Q: What does r²SCAN give for ordered Ga$_{0.5}$Al$_{0.5}$As$_{0.5}$P$_{0.5}$ in R3m, rhombohedral?
A: The lattice thermal conductivity along the most conductive direction at 300 K (BTE, r2SCAN) is 51.76 W/m·K and the lattice thermal conductivity enhancement on isotopic purification at 300 K (r2SCAN) is 2.76 %.

Task: estimate the r²SCAN result for ordered MgSe$_{0.5}$S$_{0.5}$ in P$\bar{4}$m2, tetragonal.
Answer: lattice thermal conductivity along the most conductive direction at 300 K (BTE, r2SCAN) 22.08 W/m·K

Task: estimate the r²SCAN+rVV10 result for CuMg$_{2}$InS$_{4}$ in I$\bar{4}$2m, tetragonal.
Answer: lattice thermal conductivity along the most conductive direction at 300 K (BTE, r2SCAN) 9.33 W/m·K

Task: estimate the r²SCAN+rVV10 result for CuGaTeS in I2$_{1}$2$_{1}$2$_{1}$, orthorhombic (temperature: 300).
Answer: lattice thermal conductivity along the most conductive direction at 300 K (BTE, r2SCAN) 6.54 W/m·K, direction-averaged phonon thermal conductivity of the isotopically pure crystal at 300 K from the Boltzmann transport equation with r2SCAN 6.00 W/m·K, four-phonon scattering fraction for heat-carrying modes at 300 K from the Boltzmann transport equation with r2SCAN 13.0 %, cutoff MFP giving half of the total lattice thermal conductivity at 300 K by the BTE with the r2SCAN meta-GGA 96.8 nm, lattice thermal conductivity along the a axis at 300 K from the Boltzmann transport equation with r2SCAN 6.54 W/m·K and phonon thermal conductivity along b at 300 K from r²SCAN Boltzmann transport calculations 5.75 W/m·K

Q: What does r²SCAN give for CdAs$_{2}$ in I4$_{1}$22, tetragonal?
A: The lattice thermal conductivity along the most conductive direction at 300 K (BTE, r2SCAN) is 4.97 W/m·K and the lattice thermal conductivity enhancement on isotopic purification at 300 K (r2SCAN) is 0.7 %.

Task: estimate the r²SCAN result for Hg(OH)F in P2$_{1}$2$_{1}$2$_{1}$, orthorhombic.
Answer: lattice thermal conductivity along the most conductive direction at 300 K (BTE, r2SCAN) 4.04 W/m·K

Q: What does r²SCAN give for HfGeO4 in I41/a?
A: The lattice thermal conductivity along the most conductive direction at 300 K (BTE, r2SCAN) is 13.83 W/m·K and the fraction of bulk lattice thermal conductivity retained at a grain size of 50 nm at 300 K (r2SCAN) is 50.2 %.

Q: What does r²SCAN give for Lu$_{2}$S$_{3}$ in R$\bar{3}$c, rhombohedral?
A: The lattice thermal conductivity along the most conductive direction at 300 K (BTE, r2SCAN) is 7.71 W/m·K.

Task: estimate the r²SCAN+rVV10 result for ZnIn$_{3}$AsSe$_{4}$ in P1, triclinic.
Answer: lattice thermal conductivity along the most conductive direction at 300 K (BTE, r2SCAN) 5.21 W/m·K

Task: estimate the r²SCAN result for NaCl-type BaTe.
Answer: lattice thermal conductivity along the most conductive direction at 300 K (BTE, r2SCAN) 8.30 W/m·K

Q: What does r²SCAN+rVV10 give for Rb2Zn3SiAs4 in C222?
A: The lattice thermal conductivity along the most conductive direction at 300 K (BTE, r2SCAN) is 2.08 W/m·K.

Q: What does r²SCAN give for Ag2GaBSe4 in I-4?
A: The lattice thermal conductivity along the most conductive direction at 300 K (BTE, r2SCAN) is 0.76 W/m·K.

Q: What does r²SCAN give for LaCoN$_{3}$ in C2/m, monoclinic?
A: The lattice thermal conductivity along the most conductive direction at 300 K (BTE, r2SCAN) is 4.02 W/m·K.

Q: What does r²SCAN give for Mg$_{3}$In$_{2}$S$_{6}$ in R3, rhombohedral?
A: The lattice thermal conductivity along the most conductive direction at 300 K (BTE, r2SCAN) is 4.83 W/m·K.

Q: What does r²SCAN give for Rb$_{3}$BP$_{2}$ in C2/c, monoclinic?
A: The lattice thermal conductivity along the most conductive direction at 300 K (BTE, r2SCAN) is 0.77 W/m·K.

Q: What does r²SCAN+rVV10 give for AgSbTe in Pnma, orthorhombic (temperature: 300) (remark: without scattering by electrons)?
A: The lattice thermal conductivity along the most conductive direction at 300 K (BTE, r2SCAN) is 1.39 W/m·K, the direction-averaged phonon thermal conductivity of the isotopically pure crystal at 300 K from the Boltzmann transport equation with r2SCAN is 1.03 W/m·K, the lattice thermal conductivity along the a axis at 300 K from the Boltzmann transport equation with r2SCAN is 0.77 W/m·K, the phonon thermal conductivity along b at 300 K from r²SCAN Boltzmann transport calculations is 1.39 W/m·K and the c-axis lattice thermal conductivity at 300 K from the Boltzmann transport equation with r2SCAN is 0.91 W/m·K.

Task: estimate the r²SCAN result for ordered Mg$_{0.125}$Zn$_{0.875}$O in P3m1, trigonal.
Answer: lattice thermal conductivity along the most conductive direction at 300 K (BTE, r2SCAN) 32.36 W/m·K

Q: What does r²SCAN give for CuZn$_{2}$AlTe$_{4}$ in I$\bar{4}$2m, tetragonal?
A: The lattice thermal conductivity along the most conductive direction at 300 K (BTE, r2SCAN) is 11.29 W/m·K.

Task: estimate the r²SCAN+rVV10 result for CaMgGeO$_{4}$ in Pnma, orthorhombic.
Answer: lattice thermal conductivity along the most conductive direction at 300 K (BTE, r2SCAN) 8.73 W/m·K

Q: What does r²SCAN+rVV10 give for tetradymite Bi$_{2}$Te$_{2}$S?
A: The lattice thermal conductivity along the most conductive direction at 300 K (BTE, r2SCAN) is 2.71 W/m·K.

Task: estimate the r²SCAN result for SrZrTeO$_{6}$ in P312, trigonal.
Answer: lattice thermal conductivity along the most conductive direction at 300 K (BTE, r2SCAN) 6.06 W/m·K

Q: What does r²SCAN+rVV10 give for Sn$_{2}$P$_{2}$Se$_{6}$ in P2$_{1}$/c, monoclinic?
A: The lattice thermal conductivity along the most conductive direction at 300 K (BTE, r2SCAN) is 0.59 W/m·K.

Task: estimate the r²SCAN result for In$_{4}$SnS$_{4}$ in Pa$\bar{3}$, cubic.
Answer: lattice thermal conductivity along the most conductive direction at 300 K (BTE, r2SCAN) 4.37 W/m·K

Q: What does r²SCAN give for spinel ZnSc$_{2}$O$_{4}$?
A: The lattice thermal conductivity along the most conductive direction at 300 K (BTE, r2SCAN) is 15.26 W/m·K.